Calculated properties

a-In-Ga-O (cation ratio In:Ga = 1:1), Ga atom (neighbours O at 1.83, 1.86 and 1.89 Å; H at 1.58 Å; nearest metal Ga at 2.90 Å; 1.58 Å from the defect) at an O vacancy holding two H (charge +2; as one H on metal and a hydroxyl; the missing O was bonded to 1 In and 2 Ga; nearest metals Ga at 1.6 Å, In at 2.1 Å, Ga at 2.7 Å, Ga at 3.0 Å and In at 3.2 Å) / LAK on r2SCAN geometries (remark: such values missed their lab check; a learned potential made the glass; the sign means little, as η is near 1) / quadrupole coupling C_Q of ⁷¹Ga: -14.0 MHz / field-gradient asymmetry η: 0.90
InGaZnO₄ with an amorphous structure, O atom (neighbours Ga at 1.91 Å (which has 4 O), Ga at 1.92 Å (4 O), Ga at 1.97 Å (5 O), Zn at 2.06 Å (6 O)), quenched structure 2, no defects, broadening of 1 eV, energy axis shifted so the ZnO peak matches experiment / LAK with a full core hole on r2SCAN geometries (remark: such values missed their lab check; a learned potential made the glass) / onset of the O K-edge absorption (where the cross-section reaches 0.25 Mb): 532.84 eV / centroid of the O K-edge absorption (over 528 to 548 eV): 539.23 eV / peak energy of the O K-edge absorption (1st of 2 peaks): 534.9 eV / peak energy of the O K-edge absorption (2nd of 2 peaks): 540.0 eV